{"formula": "Ba₄Sr₃Au", "sg": "P4/mmm", "xc": "DFT-r2SCAN", "V/N [Å³/atom]": 53.1}